Computed values

With DFT-LDA, we obtain for CsRbPdC₂ [P3m1] an electron band mass of 0.48 mₑ.

Calculations on LiTiCoSn [F4̄3m] with DFT (PBEsol) yield an electron band mass of 4.53 mₑ.

Calculations on CTe₂ [P4₂/mnm] with rVV10 (remark: doubtful) yield an electron band mass of 0.53 mₑ.

With HSE06 hybrid DFT, we obtain for Al₅Sb₃Se₃ [Pmm2] (uniaxially strained by +0.8% along [010]) an electron band mass of 0.24 mₑ.

Calculations on K4WO5 [I4] (+2% biaxial strain in the (110) plane, other dimensions held) with PBEsol+D3(BJ)-ATM yield an electron band mass of 0.73 mₑ.

With DFT (PBEsol), we obtain for ordered Ba₀.₅Ca₀.₅Cu₂O₃ [P2₁/m] an electron band mass of 1.12 mₑ.

Calculations on SrPtP₆ [C2/m] with sX-LDA yield an electron band mass of 0.39 mₑ.

Calculations on CH₈N₄O₄Te [P1̄] with r²SCAN+rVV10 yield an electron band mass of 0.97 mₑ.

With LAK, we obtain for CaTl₂Se₂O₈ [R3̄m] (remark: doubtful) an electron band mass of 1.18 mₑ.

With r²SCAN+D3(BJ), we obtain for oxammite (C₂H₁₀N₂O₅) (+2.4% (100) biaxial strain) an electron band mass of 1.80 mₑ.

With TASK, we obtain for C4H21NO6 [P21/m] an electron band mass of 0.88 mₑ.

Calculations on LiLa₂AgO₂S₂ [P4̄m2] with HLE17 (remark: doubtful) yield an electron band mass of 5.61 mₑ.